Computed values

Within DFT-r2SCAN, HfTi3Si4 [#26] is found to have a heat of formation of -0.80 eV atom⁻¹.

Within GAM, MgBi2Te4 [#166] (remark: doubtful: it includes the strain energy of another functional's geometry) is found to have a heat of formation of -0.15 eV atom⁻¹.